At the r2SCAN meta-GGA level, an O atom (bonded to 2 In, 1 Ga and 1 Zn; 2.84 Å from the defect) at an O vacancy holding one H (charge -1; as H on metal; the missing O was bonded to 3 In and 1 Zn; nearest metals In at 2.1 Å, Zn at 2.3 Å, In at 2.5 Å, In at 2.8 Å and Ga at 3.0 Å) in amorphous InGaZnO4 (remark: such values missed their lab check; a learned potential made the glass; it may ionize in a larger cell; metals trap two of the electrons, and in HSE06 such forms are almost never as stable as charge +1; includes a lasting rearrangement of the glass) shows a quadrupole coupling C_Q of ¹⁷O of 2.19 MHz and a field-gradient asymmetry η of 0.20.